Computed values

At the GFN1-xTB (tight binding) level, ordered WS₁.₅Se₀.₅ (P3̄m1) (+1.2% biaxial strain parallel to (0001)) shows an E(ε) − E(0) of 3.531 meV/atom and an average of the two in-plane principal stresses (tension taken as positive) of 2.634 GPa.
At the PET-OMat-S (machine-learned potential) level, molybdenum monocarbide (MoC) (P3m1) (ε_biax = +3% in the (0001) plane, all other strains zero) shows an E(ε) − E(0) of 41.29 meV/atom and an average of the two in-plane principal stresses (tension taken as positive) of 17.13 GPa.
According to SevenNet-0 (machine-learned potential), MnFeCr₄S₈ (F4̄3m) (uniaxially strained by -3% along [110]) (remark: not the ground state) has an E(ε) − E(0) of 3.259 meV/atom and a σ (uniaxial, tension positive) of -1.933 GPa.
At the CHGNet 0.3.0 (machine-learned potential) level, cuprite (cuprous oxide) (+0.8% biaxial strain parallel to (001)) shows an E(ε) − E(0) of 0.112 meV/atom and an average of the two in-plane principal stresses (tension taken as positive) of 0.222 GPa.
According to PET-OMAD-S (machine-learned potential), In₂Al₈P₅Sb₅ (Cm) (uniaxially strained by +1.5% along [010]) has an E(ε) − E(0) of 1.233 meV/atom and a σ (uniaxial, tension positive) of 1.062 GPa.
At the SevenNet-0+D3(BJ) (machine-learned potential) level, MgCdSn₂O₆ (R3) (-1% biaxial strain parallel to (0001)) shows an E(ε) − E(0) of 2.258 meV/atom and an average of the two in-plane principal stresses (tension taken as positive) of -2.949 GPa.
At the GFN1-xTB (tight binding) level, ordered In₀.₅Ga₀.₅P (P3m1) (+3% biaxial strain parallel to (0001)) shows an E(ε) − E(0) of 17.57 meV/atom and an average of the two in-plane principal stresses (tension taken as positive) of 3.733 GPa.
At the PET-OMat-S (machine-learned potential) level, InGa₂Al₃N₆ (Cm) (ε_biax = +2.4% in the (010) plane, all other strains zero) shows an E(ε) − E(0) of 16.45 meV/atom and an average of the two in-plane principal stresses (tension taken as positive) of 8.898 GPa.
According to MACE-MPA-0 (machine-learned potential), In₂Ga₃Al₃N₈ (Pm) (under +3.38% shear between [001] and [010]) has an E(ε) − E(0) of 2.963 meV/atom and a shear component of the stress tensor of 2.275 GPa.
At the DFT (PBEsol) level, Sn5SeTe4 (R-3m) (+1% biaxial strain in the (0001) plane) shows an E(ε) − E(0) of 1.301 meV/atom and an average of the two in-plane principal stresses (tension taken as positive) of 0.703 GPa.
At the MACE-MPA-0 (machine-learned potential) level, PtPdNi₂Ge₄ (Pm) (-1.2% biaxial strain parallel to (001)) shows an E(ε) − E(0) of 2.395 meV/atom and an average of the two in-plane principal stresses (tension taken as positive) of -2.140 GPa.
At the DFT (PBEsol) level, Ta₂Nb₂AsP₃ (Pmm2) (uniaxially strained by -2.4% along [100]) shows an E(ε) − E(0) of 7.412 meV/atom and a σ (uniaxial, tension positive) of -6.210 GPa.
At the PET-MAD-S 1.6 (machine-learned potential) level, W₂IrPt (Pmm2) (-1.5% biaxial strain parallel to (100)) shows an E(ε) − E(0) of 12.36 meV/atom and an average of the two in-plane principal stresses (tension taken as positive) of -8.860 GPa.
According to PET-OMat-S (machine-learned potential), WVC₂ (Pmm2) (under +1.2% shear between [001] and [100]) has an E(ε) − E(0) of 0.795 meV/atom and a shear component of the stress tensor of 2.117 GPa.
According to PET-OMat-S (machine-learned potential), FePd₃Cu₃Al (P4̄m2) (ε_biax = +2.4% in the (001) plane, all other strains zero) has an E(ε) − E(0) of 14.82 meV/atom and an average of the two in-plane principal stresses (tension taken as positive) of 6.900 GPa.
At the PBEsol+D3 level, rubidium fluorosulfite (RbSO₂F) (P2₁/m) (ε_biax = +2% in the (001) plane, all other strains zero) shows an E(ε) − E(0) of 2.955 meV/atom and an average of the two in-plane principal stresses (tension taken as positive) of 1.248 GPa.
At the PET-MAD-S 1.6 (machine-learned potential) level, Ca₃PbF₈ (Cmmm) (+1.5% biaxial strain parallel to (001)) shows an E(ε) − E(0) of 2.433 meV/atom and an average of the two in-plane principal stresses (tension taken as positive) of 1.795 GPa.
According to Stillinger-Weber (force field), Zn₃S₂Se (Cc) (uniaxially strained by -0.8% along [100]) has an E(ε) − E(0) of 0.414 meV/atom and a σ (uniaxial, tension positive) of -0.800 GPa.
According to DFT (PBEsol), tetragonal strontium carbide (uniaxially strained by +1.5% along [110]) has an E(ε) − E(0) of 1.149 meV/atom and a σ (uniaxial, tension positive) of 1.280 GPa.
According to PET-OMAD-S (machine-learned potential), Sn₂GeC (I2₁2₁2₁) (+1.2% biaxial strain parallel to (001)) has an E(ε) − E(0) of 1.711 meV/atom and an average of the two in-plane principal stresses (tension taken as positive) of 1.107 GPa.
At the MACE-MPA-0 (machine-learned potential) level, ZrAu4 (Pnma) (+3.38% shear strain between [100] and [010]) shows an E(ε) − E(0) of 2.122 meV/atom and a shear component of the stress tensor of 1.088 GPa.
At the PET-OMAD-S (machine-learned potential) level, LuGaO₃ (P6₃/mmc) (+1% biaxial strain parallel to (0001)) shows an E(ε) − E(0) of 1.867 meV/atom and an average of the two in-plane principal stresses (tension taken as positive) of 2.243 GPa.
According to rigid-ion Morse (force field), Ba₂ZrTiO₆ (P4/mmm) (+3% biaxial strain parallel to (110)) has an E(ε) − E(0) of 20.60 meV/atom and an average of the two in-plane principal stresses (tension taken as positive) of 7.509 GPa.
According to SevenNet-0 (machine-learned potential), Sc₅AlIn₂N₈ (P2) (ε_biax = -2.25% in the (001) plane, all other strains zero) has an E(ε) − E(0) of 18.34 meV/atom and an average of the two in-plane principal stresses (tension taken as positive) of -12.05 GPa.